Calculations on Ru at the Σ7 (321) symmetric tilt boundary with a [-111] tilt axis in fcc copper (areal solute density 1.05 atoms/nm²) with DFT (PBEsol) (remark: the same calculation in r2SCAN missed its lab check) yield an impurity segregation energy at its preferred segregation site, relative to its preferred site in bulk copper (negative if bound) of -0.14 eV.